Simulation summary

Crystal & Space group & System & Theory & VBM depth below vacuum [eV] \\
\hline
RbNa4I5 & C2/m & (110) surface, 8.8 Å film & N12 & 5.54 \\